{"compound": "Mg on Hf's site near the interface of monoclinic HfO2(001) on amorphous SiO2", "system": "1.2 Å into the monoclinic HfO2 from interface 2, at a site bonded to 7 O, Fermi level at the VBM of monoclinic HfO2, against hcp Mg and hcp Hf", "method": "r²SCAN", "remark": "one site in one model; not checked against measurements", "defect formation energy E_f for q = 0 [eV]": 7.33, "defect formation energy E_f for q = -1 [eV]": 8.05, "defect formation energy E_f for q = -2 [eV]": 9.17}
{"compound": "V_O defect in amorphous In-Al oxide, In/Al = 2/1", "system": "mean over sites, Fermi level at the conduction band minimum, against ½O2", "method": "HISS", "remark": "a learned potential made the glass; not checked against measurements; some of its traps are shallow in r2SCAN, and may ionise in a larger cell", "E^f (q = 0) [eV]": 4.11}
{"compound": "N on O's site near the interface of amorphous SiO2 on amorphous InGaZnO4", "system": "1.3 Å into the amorphous InGaZnO4 from interface 1, at a site bonded to 1 Ga + 2 In, Fermi level at the VBM of amorphous InGaZnO4, against N2 molecules and O2 molecules", "method": "HISS", "remark": "one site in one model; includes a wider rearrangement of the stack; an unsure charge correction; not checked against measurements", "defect formation energy E_f for q = +4 [eV]": -5.07}
{"compound": "Al(iPr-amd) adsorbed on Al/Cu-terminated θ-CuAl2(101)", "system": "iPr-amd: N,N'-diisopropylacetamidinate", "method": "RPBE//rev-vdW-DF2", "remark": "the same calculation in rev-vdW-DF2 missed its lab check", "formation energy w.r.t. Al(s) + CH4(g) + NH3(g) + H2(g) [eV]": 7.60}
{"compound": "cyclo-[CH(SiH)CHCHCHCH] on Si-terminated Mo5Si3(110)", "method": "r²SCAN+rVV10//rev-vdW-DF2", "remark": "the same calculation in rev-vdW-DF2 missed its lab check", "formation energy referenced to gas-phase SiH4, CH4 and H2 [eV]": 5.05}
{"compound": "substitutional aluminum (Al_Hf) near the interface in an amorphous HfO2-on-Al2O3 stack, both layers amorphous", "system": "1.1 Å into the amorphous HfO2 from interface 2, at a site bonded to 6 O, Fermi level at the VBM of amorphous HfO2, against fcc Al and hcp Hf", "method": "r²SCAN", "remark": "one site in one model; includes a wider rearrangement of the stack; not converged with the cell's size; not checked against measurements", "defect formation energy E_f for q = +1 [eV]": 3.62}
{"compound": "an As vacancy near the interface of pseudomorphic In0.5Al0.5As on In0.5Ga0.5As(001)", "system": "0.7 Å into the In0.5Ga0.5As from interface 1, at a site bonded to 1 Al + 1 Ga + 2 In, Fermi level at the VBM of In0.5Ga0.5As, against grey As", "method": "r²SCAN", "remark": "one site in one model; not checked against measurements", "defect formation energy E_f for q = +3 [eV]": 3.60, "defect formation energy E_f for q = +1 [eV]": 2.54, "defect formation energy E_f for q = 0 [eV]": 3.05, "defect formation energy E_f for q = -1 [eV]": 3.53, "defect formation energy E_f for q = -2 [eV]": 4.45}
{"compound": "Ta(CH3)2(NH)(ads) on nitrogen-terminated ε-TaN(10-11)", "method": "r²SCAN+rVV10//rev-vdW-DF2", "remark": "the same calculation in rev-vdW-DF2 missed its lab check", "formation energy w.r.t. Ta(s) + CH4(g) + NH3(g) + H2(g) [eV]": -1.92}
{"compound": "single Cl-for-O substitution in amorphous-phase InGaZnO4", "system": "at an O site originally bonded to Zn at 1.91 Å, In at 2.16 Å, In at 2.16 Å, In at 2.29 Å, Fermi level at the conduction band minimum, against ½Cl2 and ½O2", "method": "r²SCAN", "remark": "a learned potential made the glass; not checked against measurements; one site in one model", "E^f (q = +1) [eV]": 2.24}
{"compound": "SiH2F adsorbed on Co/Si-terminated CoSi2(110)", "method": "r²SCAN+rVV10//rev-vdW-DF2", "remark": "the same calculation in rev-vdW-DF2 missed its lab check", "formation energy referenced to gas-phase HF, SiH4 and H2 [eV]": -2.43}
{"compound": "V_O defect in amorphous In-Y oxide, In/Y = 5/1", "system": "mean over sites, Fermi level at the conduction band minimum, against ½O2", "method": "HISS", "remark": "a learned potential made the glass; not checked against measurements", "E^f (q = +2) [eV]": 3.83}
{"compound": "atomic H adsorbed on Al/Ir-terminated IrAl(110) precovered with 2.9 PF3 per nm²", "system": "1.02 nm² cell", "method": "rev-vdW-DF2", "remark": "this method missed its lab check on clean surfaces", "formation energy with H2(g) as the reference state [eV]": -0.67, "E_ads − E_ads(clean surface), positive if weaker [eV]": -0.05}